Calculations on non-crystalline In-Ga oxide of metal composition In:Ga = 1:2 (sample 2, generated by quenching, no defect introduced) with HSE06 ΔSCF on r²SCAN geometries (remark: such values missed their lab check; a learned potential made the glass) yield a mean O 1s − In 3d core-level binding energy difference minus that of crystalline In₂O₃ of 0.18 eV and an offset of the mean oxygen 1s minus gallium 2p binding-energy difference from the crystalline beta-Ga₂O₃ value of -0.23 eV.

Calculations on the etch step (*Si)Ge(OH)3 + HF(g) + H2O(g) → *SiH + GeF(OH)3(g) + H2O(g) (HF breaking the last Ge-Si back bond, with H2O as the proton's relay) on H-terminated Si(111) with one H per top-layer Si atom (periodic surface cell, 1.15 nm² in area) with r²SCAN+rVV10 (remark: not checked against measurements) yield an E_coads of both molecules before reaction (negative if bound) of -1.20 eV, a ΔE_rxn (separated reactants → separated products) of -0.07 eV, a reaction energy before product desorption, relative to the separated reactants of -0.84 eV and a total desorption energy of both gaseous products of 0.77 eV.

Calculations on the reaction O-H* + APTES → O-Si(OEt)2(C3H8N)* + EtOH (APTES = (3-aminopropyl)triethoxysilane) on amorphous Al₂O₃ with 7.2 OH/nm² (1.11 nm² of surface per supercell) with HSE06-D3(BJ)//r²SCAN+rVV10 (remark: r2SCAN+rVV10 missed its lab check on barriers; crowded by its periodic images; one patch of a glass that a learned potential made; the slab has a lower form) yield an activation barrier from the adsorbed state of 1.30 eV and a transition-state energy relative to the separated reactants of -1.05 eV.

With RPBE//r²SCAN+rVV10, we obtain for the reaction OH* → O* + H* (ligand's decomposition on a metal; following H2O → OH* + H) on bare Rh(111) surface (slab model with a 0.99 nm² lateral cell) (remark: its electronic state is in doubt; r2SCAN+rVV10's magnetism here may be an artefact) an Ea of 1.02 eV and a reverse barrier of 1.22 eV.